[r2SCAN] MgHf4Ru5 (space group P4/mmm): Vzz at the Mg nucleus = -0.14 ×10²¹ V/m², Mg quadrupolar asymmetry parameter ηQ = 0.00, unsigned quadrupole coupling constant (QCC) of Mg = 0.686 MHz, highest NQR transition frequency for Mg = 0.206 MHz
[r2SCAN+rVV10] UHSeI (space group R3m): Vzz at the H nucleus = -0.48 ×10²¹ V/m², H quadrupolar asymmetry parameter ηQ = 0.00, unsigned quadrupole coupling constant (QCC) of H = 0.033 MHz, highest NQR transition frequency for H = 0.025 MHz, Vzz at the Se nucleus = -0.72 ×10²¹ V/m², Se quadrupolar asymmetry parameter ηQ = 0.00